1. monoclinic DyMoO4Cl [C2/m]: r2SCAN molybdenum electric field gradient (Vzz) 7.87 ×10²¹ V/m², Mo quadrupolar asymmetry parameter ηQ 0.12, absolute value of the nuclear quadrupole coupling constant of molybdenum 4.19 MHz, highest nuclear quadrupole resonance frequency of molybdenum 1.25 MHz, chlorine electric field gradient (Vzz) 3.92 ×10²¹ V/m², Cl quadrupolar asymmetry parameter ηQ 0.45
2. monoclinic Li4ScUO6 [C2]: r2SCAN+U shifted to the HSE06 gap static index of refraction (electronic only) 1.92, electronic dielectric constant 3.69, refractive index at a wavelength of 589 nm 1.96, long-wavelength birefringence 0.108, Δn(589 nm) 0.117, V-number 37